Crystal  Symmetry  Case  Theory  Remark  Maximum zone-center phonon frequency (no LO-TO splitting) [1/cm]
C28H12F4N4O2S2  P-1, #2  at a pressure of 2 GPa  r2SCAN+D3(BJ)  without LO-TO splitting  3225